crystal & case & theory & mean bond length ⟨r⟩ of the stretching bonds [Å] \\
\hline
α-cristobalite SiO2(101) with 4.9 single silanols per nm² & band of the O-H stretch of hydrogen-bonded OH bonded to Hf and Si (one mode per cell) at the reacting site before the step O-HfBr3* + H2S → O-HfBr2(SH)* + HBr (earlier: HfBr4 binds at O-H and loses Br as HBr), 1.6 nm² cell & rev-vdW-DF2 & 0.991 \\